Stillinger-Weber (force field) predicts that Cd3ZnS4 (Cm) (-1.2% uniaxial strain along [100]) has an E$_{strained}$ − E$_{unstrained}$ of 1.029 meV atom⁻¹ and a longitudinal stress in uniaxial tension (+) or compression (−) of -1.158 GPa. DFT-PBEsol gives CuAu-ordered GaAlN$_{2}$ (under uniaxial strain of -3% in the [001] direction) an E$_{strained}$ − E$_{unstrained}$ of 4.912 meV atom⁻¹ and a longitudinal stress in uniaxial tension (+) or compression (−) of -4.529 GPa. DFT-PBE gives ZrTi3O8 (C222) (-1.6% uniaxial strain along [001]) an E$_{strained}$ − E$_{unstrained}$ of 1.507 meV atom⁻¹ and a longitudinal stress in uniaxial tension (+) or compression (−) of -2.322 GPa. DFT (LDA) predicts that beta-BiI (C2/m, no. 12) (under uniaxial strain of +1% in the [100] direction) has an E$_{strained}$ − E$_{unstrained}$ of 0.182 meV atom⁻¹ and a longitudinal stress in uniaxial tension (+) or compression (−) of 0.146 GPa. PET-OMat-S (machine-learned potential) gives trigonal FePtNi$_{4}$ (P3m1, no. 156) (+1% equibiaxial strain in (0001)) an E$_{strained}$ − E$_{unstrained}$ of 2.813 meV atom⁻¹ and a mean in-plane stress (negative in compression) of 3.669 GPa. Tersoff (force field) gives orthorhombic Ge$_{4}$Si (Imma, no. 74) (biaxially strained by -2.25% in the (010) plane, cell otherwise fixed) an E$_{strained}$ − E$_{unstrained}$ of 14.82 meV atom⁻¹ and a mean in-plane stress (negative in compression) of -5.026 GPa. DFT-PBEsol gives monoclinic SnSi$_{2}$O$_{6}$ (C2, no. 5) (+1.6% equibiaxial strain in (001)) an E$_{strained}$ − E$_{unstrained}$ of 0.743 meV atom⁻¹ and a mean in-plane stress (negative in compression) of 0.861 GPa. SevenNet-0 (machine-learned potential) gives hexagonal W$_{5}$Mo$_{2}$N$_{7}$ (P-6m2, no. 187) ([0001]–[11-20] shear strain: +4.5%) an E$_{strained}$ − E$_{unstrained}$ of 2.316 meV atom⁻¹ and a shearing stress (τ) of 1.929 GPa. PET-OMat-S (machine-learned potential) predicts that delafossite CuInO2 (R-3m) (+1% biaxial strain in the (10-10) plane) has an E$_{strained}$ − E$_{unstrained}$ of 2.135 meV atom⁻¹ and a mean in-plane stress (negative in compression) of 2.391 GPa. SevenNet-l3i5 (machine-learned potential) gives rhombohedral BaTiO3 (R3m) (-3.6% uniaxial strain along [1-100], other dimensions held) an E$_{strained}$ − E$_{unstrained}$ of 13.04 meV atom⁻¹ and a longitudinal stress in uniaxial tension (+) or compression (−) of -9.022 GPa. MACE-MPA-0 (machine-learned potential) gives tetragonal Cs$_{2}$LaTa$_{2}$O$_{8}$ (P4/mmm, no. 123) (uniaxial [100] strain of +1.6%, laterally clamped) an E$_{strained}$ − E$_{unstrained}$ of 2.319 meV atom⁻¹ and a longitudinal stress in uniaxial tension (+) or compression (−) of 2.540 GPa. DFT-PBE predicts that zincblende AlP (F-43m, no. 216) (-2% equibiaxial strain in (001)) has an E$_{strained}$ − E$_{unstrained}$ of 6.840 meV atom⁻¹ and a mean in-plane stress (negative in compression) of -2.659 GPa. PET-OMat-S (machine-learned potential) predicts that orthorhombic PtSi (Pnma, no. 62) (under uniaxial strain of +2% in the [001] direction) has an E$_{strained}$ − E$_{unstrained}$ of 3.624 meV atom⁻¹ and a longitudinal stress in uniaxial tension (+) or compression (−) of 3.782 GPa. DFT-PBEsol gives rhombohedral InAlO$_{3}$ (R32, no. 155) (under uniaxial strain of +3% in the [1-100] direction) an E$_{strained}$ − E$_{unstrained}$ of 6.970 meV atom⁻¹ and a longitudinal stress in uniaxial tension (+) or compression (−) of 7.126 GPa. DFT-PBEsol gives a nanosheet of Sb$_{2}$OS$_{2}$ (in-plane uniaxial ε = +1.2%, ⊥ shortest lattice translation) an E$_{strained}$ − E$_{unstrained}$ of 0.429 meV atom⁻¹ and a 2D uniaxial stress σ (positive in tension) of 0.302 N/m. PET-OMat-S (machine-learned potential) gives tetragonal Pb$_{2}$FeNbO$_{6}$ (P4/mmm, no. 123) (under uniaxial strain of +1.6% in the [001] direction) an E$_{strained}$ − E$_{unstrained}$ of 1.841 meV atom⁻¹ and a longitudinal stress in uniaxial tension (+) or compression (−) of 2.735 GPa.